## β-Ga2O3 in C2/m, interstitial O next to interstitial O, charge +1, spin 1/2, about C1 symmetry, nucleus: Ga with 6 O at 1.92 to 2.08 Å, 2.94 Å from the atom with the most spin
PBEsol on HSE06 geometries results
remark: this charge is never the stable one
nuclear quadrupole coupling constant (NQCC) of gallium-69: -11.6 MHz
Voronoi atomic spin population ρ: -0.002 electrons

## wurtzite GaN in P63mc, Ni on Ga's site, charge -1, spin 1, about C1 symmetry, nucleus: Ga with 4 N at 1.90 to 1.96 Å, 3.17 Å from the atom with the most spin
r²SCAN on HSE06 geometries results
nuclear quadrupole coupling constant (NQCC) of gallium-69: -12.1 MHz
Voronoi atomic spin population ρ: 0.003 electrons

## InGaZnO4 (indium gallium zinc oxide) in P2/m, Pt-on-Ga substitution (Pt_Ga), Ga and Zn ordered in rows, charge +2, spin 1/2, about C1 symmetry, nucleus: Ga with 5 O at 1.85 to 2.17 Å, 3.45 Å from the atom with the most spin
hybrid DFT (HSE06) results
nuclear quadrupole coupling constant (NQCC) of gallium-69: 21.7 MHz
quadrupole asymmetry parameter: 0.85
Voronoi atomic spin population ρ: 0.009 electrons
Ns↑ − Ns↓ in the atom's PAW sphere: 0.002 electrons
atomic p spin population ρp (PAW sphere): 0.008 electrons
d-projected spin magnetization within the atom's PAW sphere: 0.005 electrons